Au5 Fe1 Pt1 Rh1 (space group #25) | rev-vdW-DF2 | net magnetization 0.52 Bohr magnetons per atom
Ag2 S3 Si1 (space group #36) | PET-MAD-S 1.6 (machine-learned potential) | modulus of rigidity (Hill average) 7.04 GPa | Young's modulus (Voigt–Reuss–Hill average) 20.18 GPa | ν_VRH 0.433 | isotropic aggregate VP 3.683 km s⁻¹ | S-wave velocity of the polycrystalline material 1.262 km s⁻¹ | Debye temperature derived from elastic moduli 154.1 K